ScCu₂Zn₁₀ in P1̄, neutral Zn vacancy (14-fold site), relative to the pure elements, supercell of 26 atoms / SevenNet-0 (machine-learned potential) / E_form 0.80 eV
BaCuSi in P4/nmm, neutral H interstitial, relative to the pure elements, supercell of 24 atoms / PBEsol / E_form -0.37 eV
Co₂GaGe in Fm3̄m, neutral Ge on the Co site, relative to the pure elements, supercell of 32 atoms / r²SCAN+rVV10 (remark: doubtful) / E_form 3.29 eV
CaIn2SnO6 in R3, neutral Ca interstitial, 30-atom cell, from the pure elements / LDA (remark: doubtful: it includes the strain energy of another functional's geometry) / E_form -0.90 eV
CoIn₈ in P31m, neutral In vacancy (next to 9 In), 27-atom cell, In-rich growth conditions / r²SCAN / E_form 0.99 eV
IrGe₂ in C2/m, neutral Ge vacancy (site 2 of 3), 36-atom cell, Ge-rich growth conditions / AM05 (remark: doubtful: it includes the strain energy of another functional's geometry) / E_form 2.14 eV
HfZrCS in R3m, neutral S interstitial, 28-atom cell, from the pure elements / PBEsol / E_form 5.38 eV
Rh₃Pt₅ in C2, neutral Rh on the Pt site (next to 4 Pt and 8 Rh), 32-atom cell, Pt-rich growth conditions / HSE06 (remark: doubtful: it includes the strain energy of another functional's geometry) / E_form -0.06 eV
Ba₃Au₂In₇ in C2/m, neutral Ba vacancy (20-fold site), relative to the pure elements, supercell of 36 atoms / r²SCAN (remark: doubtful: it includes the strain energy of another functional's geometry) / E_form 3.25 eV
AgMnBr3 in C2/m, neutral Br vacancy (site 2 of 2), 30-atom cell, from the pure elements / HSE06 (remark: doubtful: it includes the strain energy of another functional's geometry) / E_form 3.07 eV
CdZn₂STe₂ in I4̄m2, neutral Cd on the Zn site, relative to the pure elements, supercell of 30 atoms / r²SCAN+D3(BJ)-ATM (remark: doubtful: it includes the strain energy of another functional's geometry) / E_form 0.02 eV
Ca₂Cr₃O₈ in C2/m, neutral Cr on the Ca site, relative to the pure elements, supercell of 26 atoms / r²SCAN+rVV10 (remark: doubtful: it includes the strain energy of another functional's geometry) / E_form 3.18 eV
pentacopper silicide in Cm, neutral Si on the Cu site (site 3 of 5), 36-atom cell, Cu-rich growth conditions / r²SCAN / E_form 0.39 eV
ZrTiSe2Te2, neutral Ti-on-Te antisite in a sheet, 36-atom cell, from the pure elements / PET-MAD-S 1.6 (machine-learned potential) / E_form 2.10 eV
W₃MoS₂Te₆ in Pmm2, neutral W vacancy (site 3 of 3), relative to the pure elements, supercell of 24 atoms / HSE06 (remark: doubtful: it includes the strain energy of another functional's geometry) / E_form 2.80 eV
In₅Al₃As₄Sb₄ in R3m, neutral As vacancy (site 1 of 4), relative to the pure elements, supercell of 48 atoms / r²SCAN+rVV10 (remark: doubtful: it includes the strain energy of another functional's geometry) / E_form 3.58 eV